Compound; System; Functional; Remark; Result
amorphous SiOCN with 11 at.% H (Si40O40N18C10H14 model); reaction Si-O + HBr → Si-Br + H-O of one molecule with one Si-O bond, at one 1.67 Å bond picked for a low product, with the attacked Si bonded to 3 O and 1 C, and the leaving O to 2 Si at an angle of 153° to the bond, with the molecule beside it, before it reacts; r2SCAN+rVV10; the glass is a bond-switching model; "Si(attacked)–O(leaving) distance 1.67 angstrom; r(Si_attacked–Br_molecule) 4.23 angstrom; distance between the Br of the molecule and the transferred H 1.44 angstrom; O···H distance (leaving atom to transferred atom) 3.72 angstrom"
(110)-oriented germanium in which every top surface atom carries one H atom; "etch step (*Ge)(*GeH)GeF2 + HF(g) + HF(g) → (*GeH)GeF3 + *GeH + HF(g) (HF breaking the Ge-Ge back bond, with a second HF as the proton's relay; once the site has reacted with 1 HF), 1.36 nm² cell"; RPBE//r2SCAN+rVV10; "r2SCAN+rVV10 missed its lab check on barriers; a higher saddle may lie on the way; the relay never takes the proton"; "reaction barrier measured from the adsorbed initial state 1.66 eV; energy of the transition state with respect to the infinitely separated reactants 1.19 eV; back-reaction barrier from an intermediate 1.98 eV"